Calculated properties

- GdN3Zn3 [P6_3/mmc, hexagonal]: r²SCAN shifted to the HSE06 gap refractive index at 589 nm (across c) 2.83, refractive index at 589 nm (along c) 2.76